At the HSE06 level, a Ge dangling bond (backed by three Ge) with added OH near the interface of HfO2 on Ge(001) (0.6 Å into the Ge from interface 2, the lower (001) face of Ge against HfO2) (remark: one site in one model; the passivant also bonds to other atoms; this method missed its lab check) shows an isotropic 73Ge hyperfine parameter at the most spin-polarized atom in charge state -1 of -373.0 MHz.
According to ωB97M-V/C-PCM//B3LYP-D4, the aqueous cleavage of the Si-N bond of Si(OPO(OH)2)(OH)2-NHSiH3 (a cluster model of nitride in phosphoric acid) by two HF (3 further explicit waters, etchant at 1 mol/L, its parts already together, associative path) (remark: this method missed its lab check) has a relative Gibbs energy of the pre-reactive complex (25 °C, separated reactants as zero) of 0.7 kJ/mol, a free energy of the Si–F bond-forming transition state TS1 relative to the isolated reactants at 25 °C of 33.3 kJ/mol, a G_rel of the 1st intermediate (adduct, T = 25 °C, referenced to separated reactants) of 4.7 kJ/mol, a free energy of the hydrogen-transfer transition state TS2 with respect to the isolated reactants at 25 °C of 11.2 kJ/mol, a Gibbs free energy of the second intermediate (adduct) relative to the separated reactants at 25 °C of -39.5 kJ/mol and a Gibbs free energy change from the isolated reactants to transition state 3 (silicon–nitrogen bond scission) at 25 °C of -12.8 kJ/mol.
At the rev-vdW-DF2 level, the band of the umbrella of CH3 bonded to Si (3 modes per cell) at the reacting site after the step Ge-H* + SiMe3(NMe2) → Ge-SiMe3* + HNMe2 on Ge(111), with one H on each top Ge atom (1.2 nm² cell) (remark: the product may have lower forms) shows a harmonic band position averaged over modes with intensities as weights of 1238 1/cm.
According to r2SCAN+rVV10, polar orthorhombic ZrO2 (space group 29) with cation-site Nd at 6.25% and compensating O vacancies on 1.56% of the O sublattice ((001) film at 0% biaxial strain, one quasi-random Zr30Nd2O63 cell, lowest unconstrained path found for polarization reversal in 32 formula units) (remark: 4f levels left out) has a volume per cation site at the transition state of 34.56 Å^3 and a computed E_gap (at the transition state) of 3.86 eV.
According to harmonic transition-state theory on rev-vdW-DF2, the reaction Cu(P(CH3)3)(Cp)* → Cu(cyclo[CCHCHCHCH])(P(CH3)3)* + H* on Al-terminated θ-CuAl2(001) precovered with 2.7 CH3CH(CH2)CH3 per nm² (1.83 nm² cell) (remark: this method missed its lab check on clean surfaces' barriers; the surface itself rearranges; a bond is so stretched that an adsorbate may be little more than its pieces; the layer rearranges into a higher form than its reference, and a lower one may exist; the barrier may be far too high, as the path may not begin at the reactant's lowest pose; the search may have missed a lower arrangement of the layer; may be too fast, as any rise to the separated fragments isn't counted) has a log10 k_f(200 °C) in s⁻¹ of 6.0, a log10 k_f(300 °C) in s⁻¹ of 7.6 and a log10 k_f(400 °C) in s⁻¹ of 8.7.
At the HSE06 level, an interstitial zinc atom (Zn_{i}) in zinc blende GaP in F-43m, #216 (in the lowest form on its migration path) (remark: a rival form or path lies close; not checked against measurements) shows a relaxation volume in charge state 0 of 17.3 Å^3.
According to r2SCAN, amorphous GeO2 with one added Co atom (charge 0, mean over cells' lowest sites) (remark: not checked against measurements; a learned potential made the glass) has a solution energy with respect to elemental bulk Co of 0.55 eV and a solution energy relative to a free cobalt atom of -4.08 eV.
According to rev-vdW-DF2, a single Mg adatom on Si(111), with one Cl on each top Si atom (remark: the same calculation in r2SCAN+rVV10 missed its lab check on barriers; the adatom is metastable, as it's lower once it enters or rearranges the surface) has a surface migration energy by the hopping mechanism, easiest direction of 0.288 eV.
At the r2SCAN with a full core hole level, an O atom (neighbours Zn at 1.97 Å (which has 4 O), In at 2.20 Å (5 O), In at 2.27 Å (7 O), In at 2.37 Å (6 O); 2.76 Å from the defect) at an O vacancy (charge +2; the missing O was bonded to 3 In; nearest metals In at 2.1 Å, In at 2.6 Å, In at 3.4 Å, In at 3.5 Å and In at 3.5 Å) in non-crystalline In-Zn oxide of metal composition In:Zn = 2:1 (remark: such values missed their lab check; a learned potential made the glass) shows an O K-edge XAS onset shift vs. the same atom in the defect-free structure of -0.33 eV and a centre-of-gravity shift of the O K-edge absorption spectrum with respect to the same atom in the defect-free cell of -0.07 eV.
At the PBEsol ΔSCF on r2SCAN+rVV10 geometries level, an N atom (bonded to 2 C and Zr, and to Ta of the surface; N-C 1.47 Å, N-Zr 2.19 Å, N-surface Ta 2.31 Å) of intact adsorbed ZrCp(NMe2)3 on uncovered, distorted (100) face of TaN in its cubic phase (coverage 0.65 per nm²) (remark: not checked against measurements; the thin slab distorts; the surface is metastable, as it has a lower form; the slab is probably too thin, so it may be 0.4 eV off) shows a core-level N 1s binding-energy shift (relative to N bonded to 2 C and Zr in gaseous ZrCp(NMe2)3, a mean over 3 such atoms, after adding the adsorbate-free surface's work function) of 0.19 eV.
According to ωB97M-V//ωB97X-D3(BJ), the gas-phase dissociative ionization e⁻ + BMe3(OMe2) → BMe3 + Me2O⁺ + 2 e⁻ (remark: not checked against measurements) has a thermochemical threshold at 0 K of 9.91 eV.
According to RPBE//rev-vdW-DF2, CH3C(CH2)OH_ads on tungsten (110) (remark: the same calculation in rev-vdW-DF2 missed its lab check) has a binding energy to the surface (negative if bound) of -0.86 eV and a ΔE_f (vs. CH4(g), H2O(g), H2(g)) of 2.86 eV.
According to DD-PBE0 on HSE06 geometries, Sc on Zr's site next to interstitial H in monoclinic ZrO2 in P21/c (charge +1, spin 1/2, about C1 symmetry, nucleus: Sc with 7 O at 2.11 to 2.27 Å and 1 H at 2.28 Å, part of the defect, 2.27 Å from the atom with the most spin) (remark: a lower, rearranged state exists) has a ∫(ρ↑ − ρ↓) dV over the atom's Voronoi cell of -0.010 electrons.
According to RPBE, Zr diffusion along the coincidence interface of Cu(111) with Ru(0001) (matched at 13:12 surface cells, rotated by 16.1°, Ru strained by -2.7% and -2.7%) (remark: the same calculation in r2SCAN missed its lab check; an idealized interface) has an activation energy for migration of the Zr–vacancy pair on Cu sites along [-101] of 0.86 eV and an activation energy for migration of the Zr–vacancy pair on Cu sites along [1-21] of 0.86 eV.
According to PBEsol on HSE06 geometries, the calcium–chlorine complex (CaAl–ClO) in sapphire (Al2O3) (charge +2, spin 1, about C1 symmetry, nucleus: O with 4 Al at 1.88 to 2.11 Å and 1 O at 2.13 Å, 7.16 Å from the atom with the most spin) has a Fermi contact hyperfine coupling a_iso of ¹⁷O of -17.4 MHz, a ¹⁷O anisotropic hfi parameter (A∥ − a)/2 of -30.6 MHz, an e²qQ/h for ¹⁷O of -6.09 MHz and a ∫(ρ↑ − ρ↓) dV over the atom's Voronoi cell of 0.383 electrons.
According to r2SCAN, the recoil ejection of Al from the surface of Al(110) without adsorbates (kick along the outward normal to the Al atom, which has 11 Al-Al bonds to the surface and lies 1.28 Å below the highest atom, 0.90 nm² cell at 0 K) has an average Al–Al bond distance to the substrate before the kick of 2.81 Å, a pre-kick Bader charge of the kicked Al of 0.15 e and a pre-recoil average Bader net charge of the aluminum atoms bonded to it of -0.04 e.